DFT results

We ran DFT (r2SCAN) on a Ga atom (bonded to 4 O and 1 H; to 4 O without the defect; 1.79 Å from the defect) at an O vacancy holding one H (charge -1; as H on metal; the missing O was bonded to 3 Ga; nearest metals Ga at 1.8 Å, Ga at 1.8 Å, Ga at 2.6 Å, Ga at 3.4 Å and Ga at 3.5 Å) in non-crystalline In-Ga oxide of metal composition In:Ga = 1:5 (remark: such values missed their lab check; a learned potential made the glass; metals trap two of the electrons, and in HSE06 such forms are almost never as stable as charge +1; includes a lasting rearrangement of the glass) and found that its quadrupole coupling C_Q of ⁷¹Ga is 23.1 MHz and its field-gradient asymmetry η is 0.72.